Calculated properties

According to rev-vdW-DF2, Cl substituting for F in Ca3PbF8 in Pm-3m (1 in 16) (remark: doubtful: it includes the strain energy of another functional's geometry) has a substitution energy of 3.1 eV.

At the PBE level, a manganese dopant on a cobalt site in Heusler FeCo2Ge in Fm-3m (1 in 16) shows a substitution energy of 0.0 eV.

At the PBE level, a selenium dopant on a phosphorus site in Al2NP in C222 (under +0.8% of biaxial strain in the (110) plane (on the ordered crystal's own axes), 1 in 8) shows a substitution energy of -0.5 eV.

At the PBE level, a lead dopant on a scandium site in lutetium scandium oxide (LuScO3) in P3m1 (1 in 6) (remark: doubtful: it includes the strain energy of another functional's geometry) shows a substitution energy of 7.5 eV.

At the r²SCAN level, a germanium dopant on an aluminum site in lanthanum aluminum oxide (LaAlO3) in Imma (1 in 8) shows a substitution energy of 6.7 eV.

According to r2SCAN+SOC, Cl substituting for C (site 2 of 3) in ZrTa4C5 in R-3m (1 in 20) (remark: doubtful: it includes the strain energy of another functional's geometry) has a substitution energy of 2.4 eV.

According to PBEsol, a zinc dopant on a gallium site in ordered Al1.5Ga0.5O3 in R3 (1 in 4) has a substitution energy of 3.1 eV.

According to r²SCAN, Co substituting for Ni in NiAs-type NiTe in P63/mmc (under +0.5% of biaxial strain in the (0001) plane, 1 in 16) has a substitution energy of 0.4 eV.

At the PET-MAD-S 1.6 (machine-learned potential) level, a zinc dopant on a silicon site (site 1 of 2) in platinum palladium silicide (PtPdSi2) in Pmn2_1 (1 in 16) shows a substitution energy of -0.3 eV.

At the PBEsol level, a germanium dopant on an arsenic site in a sheet of BAs (1 in 16) shows a substitution energy of 1.1 eV.

At the r2SCAN+rVV10 level, a silicon dopant on an indium site (site 1 of 2) in ordered In0.4Ga0.6As in Cm (1 in 6) (remark: doubtful) shows a substitution energy of 1.0 eV.

According to PBEsol, a lead dopant on a tin site in ordered Au3Sn0.5Ge0.5 in Pmm2 (1 in 4) has a substitution energy of 0.5 eV.

At the r²SCAN level, B substituting for C (4-fold site) in WSiC2 in P63mc (1 in 16) (remark: doubtful: it includes the strain energy of another functional's geometry) shows a substitution energy of 0.5 eV.

According to LDA, a mercury dopant on an indium site in indium gallium scandium antimonide (InGaScSb3) in I4mm (1 in 5) (remark: doubtful: it includes the strain energy of another functional's geometry) has a substitution energy of 0.4 eV.

At the PBE level, a gallium dopant on a silicon site (site 4 of 5) in ordered Sn0.375Si0.625 in P3m1 (1 in 20) (remark: doubtful: it includes the strain energy of another functional's geometry) shows a substitution energy of 0.0 eV.

At the r2SCAN+rVV10 level, Ga substituting for Zn in Mg3Zn2CdO6 in P31m (1 in 6) shows a substitution energy of -0.3 eV.